Calculated properties

Rb3Li2PuF9 in P-3m1, no. 164 was studied in r2SCAN+U, where its V_zz at the Li nucleus equals 0.143 ×10²¹ V/m², its EFG asymmetry parameter η at the Li site equals 0.00, its Li quadrupolar coupling constant C_Q (absolute value) equals 0.138 MHz and its position of the highest-frequency peak in the lithium NQR spectrum equals 0.069 MHz.

NiPtCuSn in Pmmm, no. 47 was studied in r2SCAN meta-GGA, where its energy width ΔE of the hyperbolic window equals 0.00 eV and its ⟨ε_2^inter⟩ (800–2500 nm) equals 21.

Zn6InGa6 in Immm, no. 71 was studied in r2SCAN meta-GGA, where its calculated bandgap energy equals 0.00 eV.

CoTi4Se8 in C2/m was studied in r2SCAN meta-GGA, where its volume magnetization μ_0M equals 0.063 T and its spin polarization at the Fermi level equals -28 %.

NbPd14Sb in P4/mmm, no. 123 was studied in r2SCAN meta-GGA, where its V_zz at the Nb nucleus equals -3.55 ×10²¹ V/m², its EFG asymmetry parameter η at the Nb site equals 0.00, its Nb quadrupolar coupling constant C_Q (absolute value) equals 27.5 MHz, its position of the highest-frequency peak in the niobium NQR spectrum equals 4.58 MHz, its V_zz at the Sb nucleus equals -4.79 ×10²¹ V/m² and its EFG asymmetry parameter η at the Sb site equals 0.00.

Within r2SCAN+rVV10, Tl3Ho3PaS8 in R-3m, no. 166 is found to have an electron DOS mass m_de of 3.3 m_e, an effective conduction band density of states (300 K) of 1.5e+20 cm^-3, an energy difference from the first conduction band to the next with the same spin of 0.02 eV, an effective mass of holes of 42 m_e, a density of states effective mass of holes of 13 m_e and an effective density of states for holes at T = 300 K of 1.1e+21 cm^-3.

BaNi2S4 in P2_1/m, no. 11 was studied in r2SCAN meta-GGA, where its calculated bandgap energy equals 0.77 eV.

Sc3MgIr4 in R-3m, no. 166 was studied in r2SCAN meta-GGA, where its V_zz at the Mg nucleus equals -0.03 ×10²¹ V/m².

MgRh3B2 in P6/mmm, no. 191 was studied in r2SCAN meta-GGA, where its bare intraband plasma frequency ħω_p equals 4.43 eV, its minimum unscreened plasma energy over polarizations equals 4.12 eV, its lowest plasmon energy equals 7.27 eV, its −Re(ε)/Im(ε) at a wavelength of 633 nm equals 0.04, its solar absorptance α_s (opaque) equals 47 % and its fraction of daylight transmitted by a 10-nm-thick film equals 29 %.

Zr4SnS8 in R-3m, no. 166 was studied in r2SCAN meta-GGA, where its bandgap calculated with spin–orbit coupling (SOC) equals 0.00 eV.

CoNi4Zn3 in P4/mmm, no. 123 was studied in r2SCAN meta-GGA, where its highest spin moment in any atom-centred sphere equals 2.10 μB.

Within r2SCAN + SOC, KAsP2O8 in P-3, no. 147 is found to have a spin splitting ΔE_VB of 0.00 meV, a spin-splitting coefficient α_VB of 0.00 eV Å, an energy separation of the spin-split conduction bands of 0.00 meV and a conduction-band spin-splitting coefficient α of 0.00 eV Å.

In experiments on RbMnF3 (Pm-3m), the shear modulus is 34.1 GPa (cubic perovskite, 295 K, Hill average of single-crystal elastic constants, ultrasonic pulse), the Poisson's ratio is 0.283 (cubic perovskite, 295 K, Hill average of single-crystal elastic constants, ultrasonic pulse), the density is 4.3 g/cm³ (298 K, X-ray density) and the bulk modulus is 67.5 GPa (perovskite, 300 K, adiabatic, ultrasonic pulse). Within r2SCAN+U, cubic RbMnF3 is found to have an elastic shear modulus of 33.7 GPa, an E-modulus of 87.0 GPa, a Poisson's coefficient ν of 0.29, a density ρ of 4.29 g/cc, a K of 69.2 GPa and a universal anisotropy index A^U of 0.09.

RbBiMnI6 in P312 was studied in r2SCAN+U+rVV10, where its ΔH_f equals -0.86 eV atom⁻¹.

Pd5PtIn2 in Pbam, no. 55 was studied in r2SCAN meta-GGA, where its interband part of Im ε(ω) at a photon energy of 3 eV equals 11 and its interband part of Im ε(ω) at a photon energy of 5 eV equals 5.4.

Within r2SCAN meta-GGA, LaNb6Sn6 in Immm, no. 71 is found to have a 450 nm reflectance of 45 %, a 550 nm reflectance of 47 %, a 633 nm reflectance of 51 % and a 650 nm reflectance of 52 %.